Simulation summary

When C2H3AuClN [P2_1/m, No. 11] (at 1 GPa) is calculated with rVV10, the computed energy gap is 3.0 eV.
We ran MS1 on B2 AlIr (remark: doubtful) and found that its mean magnitude of the group velocity on the Fermi surface is 4.305 10⁵ m/s.
When Zn3BeSe2Te2 [Pmm2, No. 25] is calculated with revM11, the computed direct gap Eg,dir is 6.890 eV and the median optical transition energy is 10.68 eV.
We ran PBEsol on GaNb6Ge [Pm-3, No. 200] and found that its E_f is -0.3 eV atom⁻¹.